Simulation summary

crystal & symmetry & case & functional & remark & result & measured \\
\hline
TaNbS$_8$ & P422 & under +3.6% shear between [100] and [001] & vdW-DF-cx & - & D(E) averaged from about 0.2 eV below to about 0.2 eV above E$_F$ 0.255 states/eV per atom & - \\
WC-type molybdenum phosphide & - & pressurized to 5 GPa & LDA & - & D(E) averaged from about 0.2 eV below to about 0.2 eV above E$_F$ 0.361 states/eV per atom; average band velocity magnitude at E$_F$ 6.617 10⁵ m/s & - \\
PtNi$_3$SiGe$_3$ & Pm & - & GGA-PBEsol & - & D(E) averaged from about 0.2 eV below to about 0.2 eV above E$_F$ 0.317 states/eV per atom & - \\
Co3Ni4Cu3 & P3m1 & -3% biaxial strain in the (0001) plane & GGA-PBEsol & - & D(E) averaged from about 0.2 eV below to about 0.2 eV above E$_F$ 0.896 states/eV per atom; degree of spin polarisation around E$_F$ -54.87 %; largest local magnetic moment (spin contribution) 1.666 Bohr magnetons; E$_{strain}$ 28.99 meV per atom; average in-plane stress (σ$_{xx}$ + σ$_{yy}$)/2 (tensile > 0) -15.57 GPa & - \\
GePbCSn & R3m & - & r²SCAN & - & D(E) averaged from about 0.2 eV below to about 0.2 eV above E$_F$ 0.411 states/eV per atom & - \\
InCo$_2$Sb & P$\bar{6}$m2 & - & vdW-DF-cx & - & D(E) averaged from about 0.2 eV below to about 0.2 eV above E$_F$ 0.892 states/eV per atom; average band velocity magnitude at E$_F$ 3.734 10⁵ m/s; degree of spin polarisation around E$_F$ -39.28 %; largest local magnetic moment (spin contribution) 0.792 Bohr magnetons & - \\
WMoGe2Si2 & Amm2 & +3% biaxial strain in the (001) plane, other dimensions held & r²SCAN & doubtful & D(E) averaged from about 0.2 eV below to about 0.2 eV above E$_F$ 0.100 states/eV per atom & - \\
Hf$_3$ZrN$_4$ & Pm$\bar{3}$m & - & GGA-PBEsol & - & D(E) averaged from about 0.2 eV below to about 0.2 eV above E$_F$ 0.304 states/eV per atom & - \\
ScTaH$_2$ & Pmmm & ε$_{biax}$ = -0.75% in the (001) plane & GGA-PBEsol & - & D(E) averaged from about 0.2 eV below to about 0.2 eV above E$_F$ 0.370 states/eV per atom; average band velocity magnitude at E$_F$ 3.531 10⁵ m/s; E$_{strain}$ 0.922 meV per atom; average in-plane stress (σ$_{xx}$ + σ$_{yy}$)/2 (tensile > 0) -1.705 GPa & - \\
MoAlN$_2$ & P3m1 & - & WC & - & D(E) averaged from about 0.2 eV below to about 0.2 eV above E$_F$ 0.764 states/eV per atom; average band velocity magnitude at E$_F$ 2.285 10⁵ m/s & - \\
CaIn$_2$ & P6$_3$/mmc & ε$_{biax}$ = +1.2% in the (0001) plane & LDA & - & D(E) averaged from about 0.2 eV below to about 0.2 eV above E$_F$ 0.188 states/eV per atom; E$_{strain}$ 3.020 meV per atom; average in-plane stress (σ$_{xx}$ + σ$_{yy}$)/2 (tensile > 0) 1.496 GPa & - \\
Ag$_3$Cu$_3$Sn$_2$ & Pmm2 & - & r²SCAN & - & D(E) averaged from about 0.2 eV below to about 0.2 eV above E$_F$ 0.259 states/eV per atom & - \\
Mo$_3$Mn$_3$Pt$_2$ & P$\bar{6}$m2 & ε_[1$\bar{1}$00] = +0.8%, uniaxial & GGA-PBEsol & - & D(E) averaged from about 0.2 eV below to about 0.2 eV above E$_F$ 0.970 states/eV per atom; E$_{strain}$ 0.782 meV per atom; σ (uniaxial, tension positive) 2.371 GPa & - \\
MgSn$_2$CdS$_4$ & Cmmm & pressurized to 8 GPa & r²SCAN & - & D(E) averaged from about 0.2 eV below to about 0.2 eV above E$_F$ 0.136 states/eV per atom & - \\
PrSbTe & P4/nmm & - & GGA-PBE & doubtful & D(E) averaged from about 0.2 eV below to about 0.2 eV above E$_F$ 1.662 states/eV per atom & - \\
TiVO$_4$ & I$\bar{4}$m2 & - & GGA-PBE & - & D(E) averaged from about 0.2 eV below to about 0.2 eV above E$_F$ 0.500 states/eV per atom; degree of spin polarisation around E$_F$ 94.13 %; largest local magnetic moment (spin contribution) 0.949 Bohr magnetons & - \\
ThCr2Si2-type LaCo$_2$Si$_2$ & - & - & GGA-PBE & - & D(E) averaged from about 0.2 eV below to about 0.2 eV above E$_F$ 0.798 states/eV per atom; intraband plasma frequency ω$_p$ (isotropic average) 3.886 eV; in-plane Drude plasma frequency 3.184 eV; intraband plasma frequency ω$_p$ (E ∥ c) 5.003 eV; ρ$_{0λ}$ averaged over transport directions 13.53 10⁻¹⁶ Ω m²; in-plane ρ$_0$ × λ (⊥ c) 17.82 10⁻¹⁶ Ω m² & - \\
HfTiW$_2$Si$_4$ & Pmm2 & - & AM05 & - & D(E) averaged from about 0.2 eV below to about 0.2 eV above E$_F$ 0.457 states/eV per atom & - \\
Fe$_3$PtB$_4$ & Pm & - & BLYP & doubtful: the average over energy may be far from the value at the Fermi level itself, and can even change the other way & D(E) averaged from about 0.2 eV below to about 0.2 eV above E$_F$ 0.594 states/eV per atom & - \\
PtVSi & P6$_3$/mmc & - & GGA-PBEsol & - & D(E) averaged from about 0.2 eV below to about 0.2 eV above E$_F$ 0.948 states/eV per atom; degree of spin polarisation around E$_F$ 8.22 %; largest local magnetic moment (spin contribution) 0.351 Bohr magnetons & - \\
Ti$_2$CN & R$\bar{3}$m & cell parameters taken from Zr$_2$CN & GGA-PBE & - & D(E) averaged from about 0.2 eV below to about 0.2 eV above E$_F$ 0.475 states/eV per atom; average band velocity magnitude at E$_F$ 4.405 10⁵ m/s & - \\
SnCuO2 & - & sheet, +4.5% uniaxial strain in its plane, at right angles to a shortest lattice vector & GGA-PBE & doubtful & D(E) averaged from about 0.2 eV below to about 0.2 eV above E$_F$ 0.345 states/eV per atom & - \\
Si$_2$GeSn & P$\bar{6}$m2 & - & GGA-PBEsol & - & D(E) averaged from about 0.2 eV below to about 0.2 eV above E$_F$ 0.136 states/eV per atom & - \\
Mo$_2$HfCN$_2$ & P3m1 & - & TPSS & - & D(E) averaged from about 0.2 eV below to about 0.2 eV above E$_F$ 0.469 states/eV per atom & - \\
L12 Pd$_3$Fe & - & - & rSCAN & - & D(E) averaged from about 0.2 eV below to about 0.2 eV above E$_F$ 0.618 states/eV per atom; average band velocity magnitude at E$_F$ 3.495 10⁵ m/s; degree of spin polarisation around E$_F$ -51.38 %; largest local magnetic moment (spin contribution) 3.514 Bohr magnetons & ordered moment 2.73 μB (AuCu3 type, for Fe, literature value, atomic order possibly incomplete) \\
CaYAl$_8$ & Cmmm & ε_[010] = -1.2%, uniaxial & GGA-PBE & - & D(E) averaged from about 0.2 eV below to about 0.2 eV above E$_F$ 0.552 states/eV per atom; E$_{strain}$ 0.714 meV per atom; σ (uniaxial, tension positive) -0.723 GPa & - \\
HfZr$_2$TiSi$_4$ & Pm & +3% biaxial strain parallel to (001), zero out-of-plane strain & vdW-DF2 & - & D(E) averaged from about 0.2 eV below to about 0.2 eV above E$_F$ 0.315 states/eV per atom; E$_{strain}$ 27.71 meV per atom; average in-plane stress (σ$_{xx}$ + σ$_{yy}$)/2 (tensile > 0) 7.608 GPa & - \\
AuIn & Cmmm & pressurized to 1.5 GPa & PW91 & - & D(E) averaged from about 0.2 eV below to about 0.2 eV above E$_F$ 0.271 states/eV per atom; average band velocity magnitude at E$_F$ 12.82 10⁵ m/s & - \\
MoCo$_2$B$_4$ & Immm & - & GGA-PBE & - & D(E) averaged from about 0.2 eV below to about 0.2 eV above E$_F$ 0.264 states/eV per atom & - \\
CoNiO$_2$ & R$\bar{3}$m & ε$_{biax}$ = -2.4% in the (11$\bar{2}$0) plane & GGA-PBEsol & - & D(E) averaged from about 0.2 eV below to about 0.2 eV above E$_F$ 0.741 states/eV per atom; average band velocity magnitude at E$_F$ 1.136 10⁵ m/s; degree of spin polarisation around E$_F$ -98.77 %; largest local magnetic moment (spin contribution) 2.354 Bohr magnetons & - \\
CrTiHfN$_3$ & P3m1 & +2% biaxial strain parallel to (0001), zero out-of-plane strain & GGA-PBE & - & D(E) averaged from about 0.2 eV below to about 0.2 eV above E$_F$ 0.429 states/eV per atom; degree of spin polarisation around E$_F$ 4.05 %; largest local magnetic moment (spin contribution) 2.189 Bohr magnetons; average in-plane stress (σ$_{xx}$ + σ$_{yy}$)/2 (tensile > 0) 11.38 GPa & - \\
NbTiSiGe & Pmmm & - & RPBE & - & D(E) averaged from about 0.2 eV below to about 0.2 eV above E$_F$ 0.507 states/eV per atom & - \\